r2SCAN+rVV10 run on LaHTe [P63/mmc], (10-10) surface finished: E_vac − E_VBM = 5.10 eV
r²SCAN run on CoLuSi₃ [I4mm] finished: average volume per atom = 15.0 Å^3/atom
learned potential, on a structure that it relaxed and DFT didn't run on BiRhTe [P2₁3], (100)-oriented surface finished: E_ads(C) (MLIP relaxation and energy) = 4.39 eV, adsorption energy E_ads of CH₃ (structure optimized and energy computed with a machine-learning interatomic potential) = 0.89 eV, adsorption energy difference E_ads(C) − E_ads(CH₃) from MLIP relaxations = 3.50 eV
r²SCAN run on Cl₄MgTl₂ [I4/mmm] finished: ε∞ (r2SCAN) = 3.51
r2SCAN+rVV10 run on InSnF7 [P-1] finished: calculated direct band gap = 3.80 eV
r²SCAN run on BPaPd₃ [Pm3̄m], non-spin-polarized finished: volumetric mass density = 11.47 g/cc, cohesive energy per atom = 5.22 eV atom⁻¹, density of states at the Fermi level = 1.277 per eV per atom
HSE run on ordered Ge₀.₇₅Si₀.₂₅O₂ [P3₂21] finished: calculated energy band gap = 5.85 eV
r²SCAN run on As₂KNi₂ [I4/mmm], (001)-oriented surface, non-spin-polarized finished: E_surf = 0.39 J/m²